## titanium niobium carbide (Ti3Nb2C4) in No. 12
r²SCAN results
net magnetic moment: 0.00 μB per atom

## lanthanum rhodium gallium germanide (LaRh6GaGe3) in No. 187
r²SCAN results
shear modulus: 76 GPa
Young's modulus: 200 GPa

## Zn5Te4Se in P3m1, In on Zn's site
r²SCAN+rVV10, against HSE06's band edges results
defect's donor level, below the conduction-band bottom: 0.35 eV
defect's deepest level, from the nearer band edge: 0.35 eV

## LiGeSbTe3 in No. 1
r²SCAN+rVV10 results
net magnetic moment: 0.00 μB per atom